Simulation summary

crystal; symmetry; case; functional; mean nearest-neighbour (NN) distance of titanium for a coordination number of 7 [angstrom]; mean nearest-neighbour (NN) distance of tantalum for a coordination number of 7 [angstrom]
monoclinic zirconium tantalum titanium silicide (Zr2TaTiSi4); Pm; 1/1 superlattice; DFT (PBEsol); 2.640; 2.653